When a crystal of Cu2O with sodium doping of 10^18 per cm³, thermally annealed at 400 °C following 600 °C growth at anion share 0.2 under hydrogen at 10^−2 bar is calculated with VASP (PBEsol) (remark: hydrogen from H2 or its compound with the anion, whichever gives it the lower chemical potential), the acceptor level is 0.145 eV. When magnesium-doped GaN containing 15 mol% AlN, with a dopant concentration of 10^15.3 cm⁻³, after growth in 10^−2 bar of hydrogen at 1250 °C and anion share 0.9 followed by annealing at 800 °C is calculated with VASP (PBEsol) (remark: hydrogen from H2 or its compound with the anion, whichever gives it the lower chemical potential), the acceptor level is 0.223 eV. When CuGaSe2 doped to 10^18.5 cm⁻³ with lithium, grown at 350 °C in 10^−2 bar of hydrogen with anion and copper shares of 1 and 0.6 respectively, and subsequently annealed at 350 °C is calculated with our DFT code (r²SCAN), the acceptor level is 0.0408 eV and the log10 of the compensating charge per cm³ is 17.74. We ran HSE (33% exact exchange) with PBEsol spin-orbit shift on a crystal of GaSb with zinc doping of 10^20 per cm³, thermally annealed at 400 °C following 700 °C growth at anion share 0.75 under hydrogen at 10^−1 bar and found that its acceptor level is 0.0106 eV. When ZnTe doped to 10^19 cm⁻³ with lithium and grown at 1000 °C with the anion chemical potential a fraction 1 of the way from the anion-poor to the anion-rich limit is calculated with HSE (33% exact exchange) with PBEsol spin-orbit shift, the acceptor level is 0.0447 eV. When CuScO2, doped with 10^17.45 cm⁻³ Mg, grown at 775 °C with anion share 0.95 and copper share 0 and 10^−0.5 bar of hydrogen, annealed at 550 °C is calculated with VASP (PBEsol) (remark: hydrogen from H2 or its compound with the anion, whichever gives it the lower chemical potential), the acceptor level is 0.256 eV. We ran HSE06 defect energies with charge correction on 3C-SiC, doped with 10^19 cm⁻³ Al, grown at 1800 °C with anion share 0.5 and 10^−1 bar of hydrogen, annealed at 1200 °C (remark: hydrogen from H2 or its compound with the anion, whichever gives it the lower chemical potential) and found that its acceptor level is 0.0999 eV. We ran HSE06 with charged-cell correction on MoTe2 doped to 10^19.5 cm⁻³ with niobium and grown at 800 °C with the anion chemical potential a fraction 0.8 of the way from the anion-poor to the anion-rich limit and found that its acceptor level is 0.108 eV. When aluminum-doped GeO2 with a dopant concentration of 10^18.5 cm⁻³, grown at 900 °C with anion share 1 and a hydrogen partial pressure of 10^0 bar is calculated with VASP (PBEsol with hybrid band edges) (remark: hydrogen from H2 or its compound with the anion, whichever gives it the lower chemical potential), the acceptor level is 0.313 eV. We ran VASP (PBEsol) on CuAlS2 with 10^18.8 beryllium dopant atoms per cubic centimetre, synthesized at 650 °C with the anion share set to 1 and the copper share to 1 and found that its acceptor level is 0.215 eV, its log10 of the compensating charge per cm³ is 15.82 and its supersaturation is -0.334 eV. We ran VASP (PBEsol) on ZnTe with 10% CdTe, doped with 10^20.7 cm⁻³ Li, grown at 1000 °C with anion share 1 and found that its acceptor level is 0.0452 eV. When BAs, doped with 10^19 cm⁻³ Be, grown at 900 °C with anion share 0 is calculated with HSE (25% exact exchange, 33% in cubic BN), the acceptor level is 0.0488 eV. When 4H-SiC grown at T = 2100 °C with anion share 1 and doped with Al to 10^20 cm^-3 is calculated with HSE06 with charged-cell correction, the acceptor level is 0.213 eV. We ran HSE (33% exact exchange) with charged-cell correction on SnS doped to 10^15 cm⁻³ with silver and grown at 500 °C with the anion chemical potential a fraction 1 of the way from the anion-poor to the anion-rich limit and found that its acceptor level is 0.00141 eV. We ran HSE06 with PBEsol spin-orbit shift on WS2 doped to 10^19.2 cm⁻³ with niobium and grown at 700 °C with the anion chemical potential a fraction 0 of the way from the anion-poor to the anion-rich limit and found that its acceptor level is 0.177 eV. When zinc-doped GaN containing 32 mol% AlN, with a dopant concentration of 10^15.5 cm⁻³, after growth in 10^0 bar of hydrogen at 800 °C and anion share 0.9 followed by annealing at 800 °C is calculated with VASP (PBEsol with hybrid band edges) (remark: hydrogen from H2 or its compound with the anion, whichever gives it the lower chemical potential), the acceptor level is 1.02 eV. We ran HSE (33% exact exchange) on cubic GaN, doped with 10^15.8 cm⁻³ Mg, grown at 900 °C with anion share 1 and 10^0 bar of hydrogen, annealed at 900 °C (remark: hydrogen from H2 or its compound with the anion, whichever gives it the lower chemical potential) and found that its acceptor level is 0.351 eV. We ran VASP (PBEsol with hybrid band edges) on SnO doped to 10^17 cm⁻³ with sodium and grown at 450 °C with the anion chemical potential a fraction 0 of the way from the anion-poor to the anion-rich limit and found that its acceptor level is 0.0606 eV. We ran VASP (PBEsol with hybrid band edges) on AlN:Mg,In ([Mg] = 10^16.2 cm⁻³, [In] = 10^19 cm⁻³) grown at 1100 °C with anion share 1 and found that its acceptor level is 1.22 eV. We ran HSE (33% exact exchange) with PBEsol spin-orbit shift on a crystal of GaAs with zinc doping of 10^16.6 per cm³, thermally annealed at 450 °C following 600 °C growth at anion share 0.5 under hydrogen at 10^−1 bar and found that its acceptor level is 0.0236 eV. We ran HSE (33% exact exchange) with PBEsol spin-orbit shift on CuI doped to 10^17 cm⁻³ with sodium and grown at 350 °C with the anion chemical potential a fraction 0.7 of the way from the anion-poor to the anion-rich limit and found that its acceptor level is 0.150 eV. We ran HSE06 with charged-cell correction on 4H-SiC grown at T = 2200 °C with anion share 1 and doped with Ga to 10^20.23 cm^-3 and found that its acceptor level is 0.312 eV. We ran HSE (33% exact exchange) with charged-cell correction on GaAs doped to 10^17.55 cm⁻³ with magnesium and grown at 700 °C with the anion chemical potential a fraction 0.5 of the way from the anion-poor to the anion-rich limit and found that its acceptor level is 0.0209 eV. We ran VASP (PBEsol) on a crystal of AlN with magnesium doping of 10^15 per cm³, thermally annealed at 800 °C following 800 °C growth at anion share 1 under hydrogen at 10^0 bar (remark: hydrogen from H2 or its compound with the anion, whichever gives it the lower chemical potential) and found that its acceptor level is 0.253 eV. When germanium–silicon with 50% silicon content, grown at 900 °C and doped with gallium to 10^19.85 atoms/cm³ is calculated with HSE (25% exact exchange in Si, 33% in Ge), the acceptor level is 0.0306 eV. When a crystal of Ga2O3 with magnesium doping of 10^15 per cm³, thermally annealed at 950 °C following 950 °C growth at anion share 1 under hydrogen at 10^0 bar is calculated with our DFT code (r²SCAN) (remark: hydrogen from H2 or its compound with the anion, whichever gives it the lower chemical potential), the acceptor level is 0.385 eV. When SnS doped to 10^20.3 cm⁻³ with sodium and grown at 700 °C with the anion chemical potential a fraction 1 of the way from the anion-poor to the anion-rich limit is calculated with HSE (33% exact exchange), the acceptor level is 0.00140 eV. When (Li, Ag)-codoped Cu2O (10^17.41 and 10^20.3 cm⁻³, respectively) grown at 1100 °C with anion share 1 under a hydrogen partial pressure of 10^0 bar and post-annealed at 490 °C is calculated with HSE06 with PBEsol spin-orbit shift (remark: hydrogen from H2 or its compound with the anion, whichever gives it the lower chemical potential), the acceptor level is 0.145 eV. When beryllium-doped InAs containing 47 mol% GaAs, with a dopant concentration of 10^19.2 cm⁻³, after growth in 10^−1 bar of hydrogen at 500 °C and anion share 0.8 followed by annealing at 400 °C is calculated with HSE (33% exact exchange) with PBEsol spin-orbit shift, the acceptor level is 0.0178 eV. When WSe2:Nb (40% MoSe2, [Nb] = 10^20.6 cm⁻³, growth temperature 1100 °C, anion share 0.65) is calculated with HSE06 with charged-cell correction, the acceptor level is 0.144 eV. When GaSb doped to 10^19.88 cm⁻³ with cadmium and grown at 700 °C with the anion chemical potential a fraction 0.9 of the way from the anion-poor to the anion-rich limit is calculated with HSE (33% exact exchange) with PBEsol spin-orbit shift, the acceptor level is 0.0128 eV. When AlN with 2% GaN, doped with 10^15.5 cm⁻³ Mg, grown at 1275 °C with anion share 1 and 10^0 bar of hydrogen, annealed at 1000 °C is calculated with VASP (PBEsol with hybrid band edges) (remark: hydrogen from H2 or its compound with the anion, whichever gives it the lower chemical potential), the acceptor level is 1.20 eV.